molybdenum rhenium boride Mo2ReB3 (space group Cmcm)
functional: PBE
ΔE_f: -0.37 eV per atom

rubidium protactinium fluoride RbPaF6 (space group Cmme)
functional: r2SCAN
ΔE_f: -3.91 eV per atom

cesium nickel chloride Cs2NiCl5 (space group P4/mmm)
functional: r2SCAN+U+rVV10
ΔE_f: -1.53 eV per atom

actinium nitride AcN (space group Fm-3m)
functional: optB88-vdW
ΔE_f: -1.30 eV per atom